DFT results

Compound & Space group & Method & Cell volume per atom [Å³/atom] \\
\hline
intermetallic Ag$_4$Mg$_5$Tl & P4/mmm & r²SCAN & 19 \\
V2WMoS8 & Imm2 & rev-vdW-DF2 & 17 \\